DFT results

According to hybrid DFT (HSE06), the F-S pair ($\mathrm{F_{i}}$–$\mathrm{S_{Si}}$) in c-Si (ground-state structure at each charge state q) has an Ω$_{rel}$ for q = +1 with E$_F$ at the valence-band maximum of 11.3 Å³, a relaxation volume for q = +1, E$_F$ at the CBM of 8.5 Å³, a strain derivative of the defect formation energy, dE_f/dε, for biaxial tension in the (001) plane, q = +1, E$_F$ at the VBM of -87 meV/%, a dE_f/dε for uniaxial stress ∥ [110] (ε > 0 in tension, q = +1, E$_F$ = E$_{VBM}$, min. over orientations) of -112 meV/% and a max. dE_f/dε over orientations (uniaxial stress ∥ [110], tensile ε > 0, q = +1, E$_F$ = E$_{VBM}$) of 31 meV/%.
According to transition-state theory on rev-vdW-DF2//r²SCAN+rVV10, the reaction HfCp(NMe2)3 → C11H22HfN3* + H* (by C-H scission; HfCp(NMe2)3 = (cyclopentadienyl)tris(dimethylamido)hafnium) at a full inhibitor layer of acetylacetone (enol) (bound by Hacac → C5H7O2* + ½ H2; 2.5 per nm²), less one molecule per cell, on bare (0001) face of ruthenium (in-plane cell area 1.57 nm², pressure of the gas 10 Pa) (remark: not checked against measurements; assumes that the H is carried off; with estimated vibrations) has a common logarithm of the net per-site reaction rate in s⁻¹ at 150 °C, competition from other reactions ignored of -1.7, a common logarithm of the net per-site reaction rate in s⁻¹ at 250 °C, competition from other reactions ignored of -2.7 and a common logarithm of the net per-site reaction rate in s⁻¹ at 350 °C, competition from other reactions ignored of -3.3.
According to r²SCAN+rVV10, ZrCl$_4$ on dehydrated amorphous SiO$_2$ with strained, exposed Si and 1.4 free OH/nm² (non-dissociative adsorption, θ = 0.69 nm⁻²) (remark: one small patch, and a learned potential made the glass; the surface is metastable, as it has a lower form; at best metastable, as a reacted form is lower in r2SCAN+rVV10) has a Bader charge on the adsorbate (net, positive for electron loss) of -0.01 e and a vacuum energy level shift on adsorption of 0.28 eV.
At the DFT (r2SCAN) level, O vacancy with 2 added F atoms near the amorphous HfO$_2$/amorphous In$_2$O$_3$ interface (distance from interface 1 into the amorphous HfO$_2$: 5.4 Å) (remark: one site in one model; shallow levels aren't counted) shows a Fermi-level-independent charge state in the band gap of amorphous In$_2$O$_3$ of 0.00 e.
At the r²SCAN+rVV10//rev-vdW-DF2 level, AlHI$_2$ on Al/Rh-terminated RhAl(110) (remark: the same calculation in rev-vdW-DF2 missed its lab check on binding energies; a bond is so stretched that an adsorbate may be little more than its pieces; some starts fell apart, so it may be short-lived) shows a harmonic Gibbs free energy of adsorption at 10 Pa and 200 °C of -2.13 eV, a harmonic Gibbs free energy of adsorption at 10 Pa and 300 °C of -1.87 eV and a harmonic Gibbs free energy of adsorption at 10 Pa and 400 °C of -1.61 eV.
At the RPBE ΔSCF on r²SCAN+rVV10 geometries level, a C atom (bonded to H, 2 C and Ir; one of 6 alike) of intact adsorbed (1,3-cyclohexadiene)(methylcyclopentadienyl)iridium on bare Ir(111) (coverage 0.98 per nm²) (remark: its lab check passed, but had no case like this; partly dissociated, with a bond stretched by over 18%) shows a C 1s core-level binding energy relative to E$_F$ (calibrated against one experimental peak) of 284.51 eV.
According to harmonic transition-state theory on rev-vdW-DF2, surface decomposition of SiHOCH$_3$* to SiOCH$_3$* + H* on the Si termination of NbSi$_2$(10-12) (remark: this method missed its lab check on barriers; the surface itself rearranges) has a log10 k$_{fwd}$ (s⁻¹) at 200 °C of 12.8, a log10 k$_{fwd}$ (s⁻¹) at 300 °C of 12.9 and a log10 k$_{fwd}$ (s⁻¹) at 400 °C of 12.9.
At the r²SCAN on r²SCAN+rVV10 geometries level, an F atom (bonded to C; one of 3 alike) of intact adsorbed CF3COOH on clean CoSi$_2$(111) surface with Si–Co–Si trilayer termination (surface concentration Γ = 0.91 nm⁻²) (remark: at best metastable, as a reacted form is lower) shows an initial-state Bader charge of F (no core hole) of -0.66 e, an atoms-in-molecules (AIM) charge on F with the core vacancy present and its charge counted of 0.05 e and a core-hole-induced increase in the adsorbate's Bader electron count (overestimates CT) of 0.35.
According to r²SCAN+rVV10, h-BN-like AlN with 16.7% Sc substitution on the cation sublattice, layers constrained to be planar (epitaxially strained to the (0001) plane of the wurtzite phase at +3% biaxial strain, single Al$_{40}$Sc$_8$N$_{48}$ SQS) (remark: not checked against measurements) has a film energy relative to the wurtzite-type film of 134.7 meV per formula unit.
According to LC-ωPBE-D3(BJ)/SMD//B3LYP-D4, the aqueous cleavage of the Si-O bond of Si(OH)3-OSi(OH)3 (a cluster model of SiO2) by HF2⁻ with NH4⁺ (3 further explicit waters, etchant at 1 mol/L, its parts already together, associative path) (remark: this method missed its lab check; in ωB97M-V/SMD it lies below a neighboring minimum, so is no barrier from that side) has a free energy of the second transition state (2 hydrogen transfers) with respect to the isolated reactants at 25 °C of 31.8 kJ/mol.
At the DFT (r2SCAN) level, an O atom (bonded to 1 In and 2 Zn; 3.36 Å from the defect) at an O vacancy (charge 0; the missing O was bonded to 1 In and 2 Zn; nearest metals In at 2.0 Å, Zn at 2.2 Å, Zn at 2.6 Å, Ga at 3.1 Å and Ga at 3.3 Å) in a-InGaZnO$_4$ at a low density of 4.75 g/cm³ (remark: not checked against measurements; a learned potential made the glass; includes a lasting rearrangement of the glass; with the core hole its sign may differ) shows an O 1s XPS binding energy shift (initial-state approximation) referenced to the mean of all O sites in the defect-free film of -0.71 eV and an O 1s binding energy shift in the initial-state approximation, relative to the same atom without the defect of 0.04 eV.
According to LDA on r²SCAN+rVV10 geometries, an unsupported (112) nanosheet comprising 8 cationic layers of t-Hf$_{0.5}$Zr$_{0.5}$O$_2$ (P42/nmc) (indexed with a = 3.6 Å, b = 3.6 Å, c = 5.2 Å, alternating Hf/Zr layers, no adsorbates) (remark: not checked against measurements) has a ΔE$_{bulk}$ of the parent phase relative to the m-phase (P21/c) of 84.7 meV per cation.
At the ωB97M-V//PBE0-D3(BJ) level, the gas-phase reaction cyclo[CH(CH2CH3)CH2CH2CH2CH2CH2] → cyclo[C(CH2CH3)CH2CH2CH2CH2CH] + H2 (remark: not checked against measurements) shows a molar reaction enthalpy at 298 K of 116.8 kJ/mol.
According to scalar-relativistic ωB97M-V, the Na–Bi pair (neutral atoms, isolated) (zero of energy at infinitely separated atoms, lowest electronic state obtained) (remark: not checked against measurements; lacks spin-orbit coupling, which matters here) has an interaction potential at an internuclear distance of 2.6 Å of -0.971 eV.
According to r²SCAN+rVV10, perovskite SrTiO$_3$ with 1 Sr replaced by La and 1 Ti by Al in a supercell of 4 formula units (most stable candidate in the search, -2% biaxially strained (001) layer with P2 symmetry) (remark: not checked against measurements; for one orientation of the dopants) has an O-projected weight of the valence band edge of 0.97 and a Ti weight at the conduction band minimum (CBM) of 0.96.
At the ωB97M-V/SMD//B3LYP-D4 with 12 explicit outer waters level, aqueous [Fe(NH3)(OH)(H2O)4]²⁺ (octahedral, sextet) shows a total intrinsic atomic orbital (IAO) charge on the outer waters of 0.54 e.
According to detailed balance with unit sticking on optB88-vdW//rev-vdW-DF2, SiH(CH3)3 adsorbed on Mo(110) (remark: the same calculation in rev-vdW-DF2 missed its lab check on binding energies; some starts fell apart, so it may be short-lived) has a lg(k$_{des}$/s⁻¹) at T = 200 °C of 10.8, a lg(k$_{des}$/s⁻¹) at T = 300 °C of 11.6 and a lg(k$_{des}$/s⁻¹) at T = 400 °C of 12.1.
According to transition-state theory on r²SCAN+rVV10, the reaction Si-O + HBr → Si-Br + H-O of one molecule with one Si-O bond in organosilicate glass (SiCOH) with CH3/Si = 1 (Si$_{22}$C$_{22}$O$_{33}$H$_{66}$ model) (scission of a representative 1.63 Å bond, with 3 O and 1 C around the attacked silicon and 2 Si subtending 130° at the leaving oxygen) (remark: not checked against measurements; the glass is a bond-switching model; may be several orders of magnitude too high; rough, as the saddle's unstable mode wasn't resolved; no tunnelling or back reaction) has a base-10 logarithm of the unimolecular rate constant in s⁻¹ for reaction of the pre-reactive complex at 25 °C of -14.0 and a log10 of the reaction rate per bond in s⁻¹ at 25 °C, in equilibrium with the gas at 1 bar of -16.7.
At the r²SCAN+rVV10 level, a C atom (bonded to O and Co, and to 3 Rh of the surface; one of 2 alike) of intact adsorbed dicobalt hexacarbonyl tert-butylacetylene on adsorbate-free Rh (111) facet (surface concentration Γ = 1.01 nm⁻²) (remark: at best metastable, as a reacted form is lower) shows a carbon–oxygen bond length of 1.23 Å, a carbon–cobalt bond length of 1.95 Å, a shortest C–Rh bond length to the surface of 2.03 Å, a length of the longest bond from carbon to surface rhodium of 2.31 Å and a height above the topmost non-hydrogen atom of the adsorbate-free surface of 1.6 Å.
At the DFT (r2SCAN) level, a substitutional chlorine impurity (Cl_O) in amorphous In-Ga-Zn-O of composition In:Ga:Zn = 2:1:2 (parent site O, CN = 4: Ga 1.82 Å, In 2.17 Å, In 2.27 Å, In 2.31 Å, Fermi level: CBM, references: ½Cl$_2$, ½O$_2$) (remark: a learned potential made the glass; not checked against measurements; one site in one model; in a larger cell the conduction band may take its electrons) shows a ΔE$_f$ (charge -1) of 4.65 eV.
According to r²SCAN with spin–orbit coupling + Boltzmann transport with a constant mean free path, LiRhAl2 (Fm-3m) (r2SCAN structure) (remark: the same calculation in r2SCAN missed its lab check) has a 1/(e·abs(mean R$_H$)) at 295 K of 10.6 ×10²² cm⁻³ and a Hall mobility per nm of mean free path at 295 K of 0.701 cm2/V·s.
At the DFT (r2SCAN) level, an O vacancy near the interface of SiO$_2$ on both polar faces of 4H-SiC (0.7 Å into the amorphous SiO2 from interface 2, the C face, (000-1), of 4H-SiC against SiO2, at a site bonded to 1 C + 1 Si) (remark: one site in one model; one charge is only metastable; the same calculation in HSE06 missed its lab check) shows a (+1/0) charge transition level above the VBM of 4H-SiC of -0.93 eV and a (0/-1) charge transition level above the VBM of 4H-SiC of 3.38 eV.
At the RPBE on rescaled r²SCAN geometries level, a freestanding 0.69-nm-thick (112)-oriented thin film of Al$_3$Ti (I4/mmm, #139) (D022 structure, 3 atomic layers) (remark: functionals differ widely on its moments) shows a g(E$_F$), electronic density of states per atom at the Fermi level of 0.791 states/(eV atom).
According to r²SCAN+rVV10, the reaction AcOH → C2H3O2* + H* (by C-H scission; AcOH = acetic acid) on bare (110) face of tungsten (lateral cell area: 1.13 nm²) has a d$_{TS}$(C–H) of the bond cleaved in the reaction of 1.51 Å and a minimum possible magnitude of the transition state's imaginary frequency of 1034 1/cm.
At the r²SCAN with semicore states level, an O atom (bonded to 1 In, 1 Ga and 1 Zn at 1.82 to 2.09 Å) in amorphous oxide with a metal composition of In:Ga:Zn = 2:2:1 (melt-quench model no. 8, without defects) (remark: such values missed their lab check; a learned potential made the glass) shows a NQCC C_Q for ¹⁷O of 6.08 MHz.
According to hybrid DFT (HSE06), the B-B pair ($\mathrm{B_{Ga}}$–$\mathrm{B_{Ga}}$) in alpha-GaN (charge +1, spin 1/2, about C1 symmetry, nucleus: Ga with 4 N at 1.93 to 2.00 Å, 2.0 Å from the atom with the most spin) (remark: the isotropic part lacks core polarization) has an isotropic hf interaction constant a of ⁶⁹Ga of -95.8 MHz and a dipolar hyperfine coupling T(⁶⁹Ga) (A∥ = A$_{iso}$ + 2T) of -1.30 MHz.
According to HISS + transition-state theory with a kT/h prefactor, a Si DB (Si_3 back-bonded) near SiO$_2$/Si$_{0.75}$Ge$_{0.25}$(001), with Si$_{0.75}$Ge$_{0.25}$ strained to Si (0.8 Å into the Si0.75Ge0.25 from interface 2, total charge 0, reaction: Si-H + HF → Si-F + H2) (remark: one path at one site in one model; not checked against measurements) has an order of magnitude, log10(k/s⁻¹), of the forward rate with zero-point vibrational energy correction at 125 °C of -6.6, an order of magnitude, log10(k/s⁻¹), of the forward rate with zero-point vibrational energy correction at 400 °C of 1.6, a base-10 logarithm of the reverse rate constant (s⁻¹) including zero-point energy at 125 °C of -11.4 and a base-10 logarithm of the reverse rate constant (s⁻¹) including zero-point energy at 400 °C of -1.2.
At the B3LYP-D4/C-PCM with no outer waters level, aqueous-phase [Ga(OH)$_3$(H$_2$O)$_2$] (trigonal-bipyramidal geometry, singlet state) shows a Ga–O$_{OH}$ distance of 1.854 Å, a min. Ga–water bond length of 2.147 Å and a length of the longest gallium–water bond of 2.170 Å.
According to r²SCAN ΔSCF on r²SCAN+rVV10 geometries, a Cl atom (bonded to Zr; accepting 2 H bonds from O) of intact adsorbed ZrCl4 on amorphous HfO$_2$ with a surface OH density of 6.7 nm⁻² (surface concentration Γ = 0.84 nm⁻²) (remark: not checked against measurements; one small patch, and a learned potential made the glass; a bond of the surface opens) has a Cl 2p3/2 binding energy minus that of Cl bonded to Zr in gaseous ZrCl$_4$ of -2.58 eV, an initial-state component of the Cl 2p3/2 binding energy shift with respect to Cl bound to Zr in gaseous ZrCl$_4$ of -1.55 eV and a final-state term of ΔBE(Cl 2p3/2) vs. gas-phase ZrCl$_4$ (reference Cl bonded to Zr) of -1.03 eV.
At the RPBE level, the (111)/(110) interphase boundary between fcc copper and CsCl-structure NiAl (stacking from bottom to top, 16:8 coincidence cell, strain ≤ 2.6%, close-packed rows rotated by 10° from one crystal to the next) (remark: the same calculation in r2SCAN missed its lab check; an idealized interface) shows an adhesion work of NiAl atop Cu of 2.09 J/m^2.
According to LAK + Landauer transport, the Al-terminated θ-CuAl2(110) / 4 atomic planes of rock-salt TiN(001) / Al-terminated θ-CuAl2(110) junction (stack listed bottom to top, 5:12:5 surface unit cells, maximum strain 2.8%, twist between close-packed rows of successive crystals 16° then 16°) (remark: the same calculation in r2SCAN missed its lab check on sharp joins of pure metals; an idealized interface; may not be converged; a lower structure may exist) has a Sharvin-corrected specific resistance of 3.19 fΩ m², an average probability of electron reflection of 73.7 % and an area-normalised Landauer conductance, G/A of 0.2307 ×10¹⁵ S/m².
According to transition-state theory on r²SCAN+rVV10, the ligand transfer F* + SiCl2(CH3)2 → Cl* + SiFCl(CH3)2, which hands Cl to a top Hf atom (originally bonded to 6 F) on amorphous HfF4 (1.39 nm² cell) (remark: this method missed its lab check on barriers; one site of one small amorphous model) has a lg(r/s⁻¹) per free surface site at 150 °C, starting from the gas at a pressure of 1 Torr of 0.5, a lg(r/s⁻¹) per free surface site at 250 °C, starting from the gas at a pressure of 1 Torr of 0.3, a lg(r/s⁻¹) per free surface site at 350 °C, starting from the gas at a pressure of 1 Torr of 0.3, a log10 of the rate coefficient in s⁻¹ for crossing the activation barrier from the adsorbed state, 150 °C of 4.7, a log10 of the rate coefficient in s⁻¹ for crossing the activation barrier from the adsorbed state, 250 °C of 6.1 and a log10 of the rate coefficient in s⁻¹ for crossing the activation barrier from the adsorbed state, 350 °C of 7.1.